First-principles data

Q: What does rev-vdW-DF2 give for CH2CH2CH2C(ads) → CHCH2CH2C(ads) + H(ads) on the Ru(0001) surface (remark: this method missed its lab check)?
A: The energy barrier for the surface reaction from the adsorbed initial state is 0.36 eV.

Q: What does rev-vdW-DF2 give for MoOF3(ads) → MoF3(ads) + O(ads) on the Mo(321) surface (remark: this method missed its lab check)?
A: The energy barrier for the surface reaction from the adsorbed initial state is 0.66 eV.

Task: estimate the RPBE//rev-vdW-DF2 result for the reaction Ti(NH2)(HF)F3* → Ti(NH2)F3* + HF* on N/Ti-terminated TiN(100) (remark: freeing the products takes more than this barrier; a reactant or product has no intact minimum).
Answer: energy barrier for the surface reaction from the adsorbed initial state 0.04 eV

Task: estimate the RPBE//rev-vdW-DF2 result for dissociation of adsorbed C2H2 into 2 adsorbed CH on Rh(111) at an O precoverage of 11.9 nm⁻² (simulation cell of 1.01 nm² in the surface plane) (remark: the layer rearranges into a higher form than its reference, and a lower one may exist).
Answer: energy barrier for the surface reaction from the adsorbed initial state 1.63 eV and reverse activation energy relative to the separately adsorbed products 1.76 eV

Task: estimate the optB88-vdW//rev-vdW-DF2 result for H transfer from adsorbed Si3H8 to the Ni/Si-terminated NiSi(010) surface (unit cell with b < a < c) to give SiH3SiHSiH3* and H* (remark: the same calculation in rev-vdW-DF2 missed its lab check; an adsorbate has partly split; further bonds break past the saddle).
Answer: energy barrier for the surface reaction from the adsorbed initial state 0.21 eV

Task: estimate the r2SCAN+rVV10//rev-vdW-DF2 result for the reaction CH3C(CH)(CH3)NH2* → CH3C(C)(CH3)NH2* + H* on Ni(111) (remark: the same calculation in rev-vdW-DF2 missed its lab check).
Answer: energy barrier for the surface reaction from the adsorbed initial state 0.47 eV

Q: What does r2SCAN+rVV10//rev-vdW-DF2 give for the formation of IrF5* and CH3CH(CH2)CH3* from Ir(CH3CH(CH2)CH3)F5* on IrAl(110) terminated by both Al and Ir atoms (remark: the same calculation in rev-vdW-DF2 missed its lab check; a bond is so stretched that an adsorbate may be little more than its pieces; the barrier may be far too high, as the path may not begin at the reactant's lowest pose; only an estimate, as no saddle converged)?
A: The energy barrier for the surface reaction from the adsorbed initial state is 0.77 eV.

Q: What does RPBE//rev-vdW-DF2 give for CH2N(CH2)CHC(ads) → CH2N(CH)CHC(ads) + H(ads) on Ni-terminated δ-Ni2Si(100) (axes b < a < c)?
A: The energy barrier for the surface reaction from the adsorbed initial state is 0.98 eV.

Task: estimate the optB88-vdW//rev-vdW-DF2 result for the reaction (Cp)* → CHCHCHCHCH* on Al/Rh-terminated RhAl(110) (remark: the same calculation in rev-vdW-DF2 missed its lab check).
Answer: energy barrier for the surface reaction from the adsorbed initial state 1.70 eV

Q: What does RPBE//rev-vdW-DF2 give for the reaction CH2NC* → CH2* + CN* on W(110)?
A: The energy barrier for the surface reaction from the adsorbed initial state is 0.60 eV.

Q: What does RPBE//rev-vdW-DF2 give for the transformation of surface-bound MoO(NH2)Cl4 into surface-bound MoO(HCl)(NH)Cl3 on the Mo/N-terminated (001) facet of β-phase Mo2N?
A: The energy barrier for the surface reaction from the adsorbed initial state is 1.79 eV.

Q: What does r2SCAN+rVV10//rev-vdW-DF2 give for the reaction SiH3Cl* → SiH3* + Cl* on Si-terminated NiSi2(111) precovered with 3.3 (EtCp) per nm² (simulation cell of 1.54 nm² in the surface plane) (remark: the same calculation in rev-vdW-DF2 missed its lab check on clean surfaces' barriers; the layer has a lower arrangement that the search missed; the barrier may be too high, as the path starts above the reactants' lowest state; the surface itself rearranges; the search may have missed a lower arrangement of the layer)?
A: The energy barrier for the surface reaction from the adsorbed initial state is 1.57 eV and the transition-state energy referenced to the vapor-phase reactant is 1.23 eV.

Task: estimate the optB88-vdW//rev-vdW-DF2 result for NC(O)O(ads) → NCO(ads) + O(ads) on the Cu(111) surface (remark: the same calculation in rev-vdW-DF2 missed its lab check).
Answer: energy barrier for the surface reaction from the adsorbed initial state 0.25 eV

Q: What does RPBE//rev-vdW-DF2 give for the BN* ⟶ B* + N* dissociation on the Si-terminated (111) facet of TiSi2 (C54 phase) (remark: the surface itself rearranges; the barrier may be too low, as DFT didn't follow the whole path)?
A: The energy barrier for the surface reaction from the adsorbed initial state is 1.35 eV.

Q: What does rev-vdW-DF2 give for bond cleavage in adsorbed MoO2Cl yielding MoOCl* + O* on the Mo/Si termination of tetragonal MoSi2(110) (remark: this method missed its lab check)?
A: The energy barrier for the surface reaction from the adsorbed initial state is 0.24 eV.

Q: What does optB88-vdW//rev-vdW-DF2 give for BF2(ads) → BF(ads) + F(ads) on the Ir(111) surface (remark: the same calculation in rev-vdW-DF2 missed its lab check)?
A: The energy barrier for the surface reaction from the adsorbed initial state is 1.01 eV.

Q: What does rev-vdW-DF2 give for the reaction CH3CCH* → CH3CC* + H* on Si-terminated PtSi(011) (axes b < a < c) (remark: this method missed its lab check)?
A: The energy barrier for the surface reaction from the adsorbed initial state is 2.00 eV and the transition-state energy referenced to the vapor-phase reactant is -0.23 eV.

Task: estimate the RPBE//rev-vdW-DF2 result for cleavage of hydrogen from surface-bound AlH(CH3)2, with Al(CH3)2 and H both staying adsorbed, on Al3Ti(110) terminated by aluminum.
Answer: energy barrier for the surface reaction from the adsorbed initial state 0.39 eV and transition-state energy referenced to the vapor-phase reactant -0.42 eV

Q: What does optB88-vdW//rev-vdW-DF2 give for the reaction (CH3)3CN* → CH3C(CH2)(CH3)N* + H* on Si-terminated Mo5Si3(110) (remark: the same calculation in rev-vdW-DF2 missed its lab check; the barrier may be too low, as DFT didn't follow the whole path)?
A: The energy barrier for the surface reaction from the adsorbed initial state is 1.66 eV.

Q: What does optB88-vdW//rev-vdW-DF2 give for the reaction Co(CH2CHCH2)* → Co* + CH2CHCH2* on Si-terminated CoSi2(111) precovered with 16.1 Si per nm² (simulation cell of 1.12 nm² in the surface plane) (remark: the same calculation in rev-vdW-DF2 missed its lab check on clean surfaces' barriers)?
A: The energy barrier for the surface reaction from the adsorbed initial state is 0.89 eV, the reverse activation energy relative to the separately adsorbed products is 0.55 eV and the change in transition-state energy from the clean surface, with both energies relative to the gas is 0.49 eV.

Q: What does RPBE//rev-vdW-DF2 give for the dissociation of adsorbed W(OH)Cl4 into adsorbed WCl4 and OH on the Si-terminated (112) surface of tetragonal WSi2 (remark: the surface itself rearranges; a reactant or product has no intact minimum)?
A: The energy barrier for the surface reaction from the adsorbed initial state is 0.22 eV.

Q: What does optB88-vdW//rev-vdW-DF2 give for breakdown of AlH(CH3)2 already adsorbed on Al-terminated θ-CuAl2(001) into co-products AlH(CH3)* and CH3* (remark: the same calculation in rev-vdW-DF2 missed its lab check)?
A: The energy barrier for the surface reaction from the adsorbed initial state is 0.22 eV and the transition-state energy referenced to the vapor-phase reactant is -1.34 eV.